Simulation summary

When Pb replacing Al in alpha-Al₂O₃ (charge 0, spin 1/2, about C3 symmetry, nucleus: O with 3 Al at 1.84 to 1.96 Å and 1 Pb at 2.33 Å, 2.33 Å from the atom with the most spin, mean of 3 alike) is calculated with PBEsol on HSE06 geometries, the isotropic ¹⁷O hyperfine coupling a is -20.4 MHz, the axial ¹⁷O hyperfine coupling b (A∥ = a + 2b) is -7.83 MHz, the quadrupole coupling eQVzz/h of ¹⁷O is 2.00 MHz and the net spin on the atom (in its Voronoi cell) is 0.048 electrons. When an oxygen divacancy (V_O–V_O) in β-Ga₂O₃ (charge +1, spin 1/2, on the O site with 3 Ga at a mean 1.91 Å and the O site with 3 Ga at a mean 1.87 Å, about C1 symmetry, nucleus: O with 4 Ga at 1.91 to 2.08 Å, 4.23 Å from the atom with the most spin) is calculated with PBEsol on HSE06 geometries (remark: this charge is never the stable one), the isotropic ¹⁷O hyperfine coupling a is -44.2 MHz, the axial ¹⁷O hyperfine coupling b (A∥ = a + 2b) is -3.49 MHz, the quadrupole coupling eQVzz/h of ¹⁷O is -2.54 MHz and the net spin on the atom (in its Voronoi cell) is 0.030 electrons. We ran r2SCAN on HSE06 geometries on F on O's site next to a vacancy of Mg in MgO (Fm-3m) (charge +1, spin 1, about Cs symmetry, nucleus: O with 5 Mg at 2.13 to 2.24 Å, 2.96 Å from the atom with the most spin) (remark: HSE06, which gave the structure, may spread the hole too far; in a test radical the isotropic part was over 25% off the all-electron value) and found that its isotropic ¹⁷O hyperfine coupling a is -35.6 MHz and its axial ¹⁷O hyperfine coupling b (A∥ = a + 2b) is -41.7 MHz. We ran r2SCAN on HSE06 geometries on N on O's site next to Si on Zr's site in monoclinic ZrO2 (P21/c) (charge 0, spin 1/2, on the O site with 4 Zr at a mean 2.21 Å, about C1 symmetry, nucleus: O with 3 Zr at 2.07 to 2.17 Å, 2.41 Å from the atom with the most spin) (remark: this charge is never the stable one; in a test radical the isotropic part was over 25% off the all-electron value) and found that its isotropic ¹⁷O hyperfine coupling a is -51.7 MHz and its axial ¹⁷O hyperfine coupling b (A∥ = a + 2b) is -24.2 MHz.